First-principles data

Q: What does r²SCAN give for Be incorporated on the Al sublattice (BeAl) (site 1 of 2) in D022 TaAl$_3$ [I4/mmm] (on 1 of 27 sublattice sites)?
A: The a is 3.818 Å, the lattice constant c is 8.509 Å, the mean distance between the dopant and its 12 nearest neighbours is 2.774 Å and the change in cell volume per atom is -0.851 %.